When CoFe2TcO6 (cobalt iron technetium oxide) (R3) is calculated with r2SCAN+U, the calculated minimum direct energy gap is 1.42 eV.